Calculated properties

Ca4Cu3Sb8 (P-4m2) was studied in r2SCAN+rVV10, where its reflectance trough wavelength equals 440 nm and its reflectivity at the dip equals 23 %. Within r2SCAN+U, Cs<sub>2</sub>KPuBr<sub>5</sub> (Cmc2<sub>1</sub>, No. 36) is found to have a volume of 42.6 Å³ per atom. Within r2SCAN+rVV10, monoclinic K2RbGeSe3 (C2/m) is found to have a hole eff. mass (6° from ab-plane normal) of 0.81 m_0, an effective mass of holes in the b direction of 1.6 m_0 and a valence-band hole effective mass at an angle of 6° to a of 5.3 m_0. Within r2SCAN+U, Rb<sub>4</sub>CuCo<sub>2</sub>O<sub>7</sub> (P-1, No. 2) is found to have a volume of 19.5 Å³ per atom. HfFe<sub>6</sub>Al<sub>6</sub> (Immm, No. 71) was studied in r2SCAN meta-GGA, where its G equals 98.1 GPa, its E-modulus equals 236 GPa, its Poisson coefficient equals 0.20, its calculated density equals 6.35 g cm⁻³, its inverse volume compressibility equals 133 GPa and its elastic anisotropy index Aᵁ equals 0.71. Within r2SCAN+rVV10, Sr7PoBr12 (R-3) is found to have a shortest Sr–Br distance of 3.00 Å and a shortest Sr–Po distance of 3.34 Å. LaSc2S4 (Cmcm) was studied in r2SCAN meta-GGA, where its density of states at the Fermi energy equals 0.33 per eV per atom. Within r2SCAN+rVV10, La4BiSb2 (I-42d) is found to have a net μ<sub>spin</sub> (SOC) of 1.28 μB per formula unit. Within r2SCAN meta-GGA, Pd4CuAl (Cmmm) is found to have a plasma frequency ω<sub>p</sub> of 5.82 eV, a Fermi-surface rms average of v<sub>F</sub> of 7.51 ×10⁵ m/s, a ρλ of 11.5 ×10⁻¹⁶ Ω m², a plasma frequency along the direction where it is lowest of 5.18 eV, a maximum plasma frequency of 6.39 eV and a ρλ product along the best axis of 10.0 ×10⁻¹⁶ Ω m². Within r2SCAN meta-GGA, Y<sub>2</sub>Rh<sub>12</sub>As<sub>7</sub> (P-3, No. 147) is found to have a maximum ρλ over the transport axes of 33.1 ×10⁻¹⁶ Ω m². Within HSE06 hybrid DFT, PbPdUO<sub>6</sub> (P-31c, No. 163) is found to have a computed E<sub>g</sub>^dir of 2.42 eV, a computed E<sub>gap</sub> with SO coupling of 2.33 eV and a computed direct gap E<sub>g</sub>,dir with spin-orbit coupling included of 2.35 eV. C<sub>3</sub>H<sub>6</sub>BrLiN<sub>2</sub> (P2<sub>1</sub>/c, No. 14) was studied in r2SCAN+rVV10, where its mean net atomic charge of Li from Bader analysis equals 0.90 e, its mean net atomic charge of C from Bader analysis equals 0.79 e, its mean net atomic charge of N from Bader analysis equals -1.39 e, its mean net atomic charge of H from Bader analysis equals 0.06 e and its mean net atomic charge of Br from Bader analysis equals -0.86 e.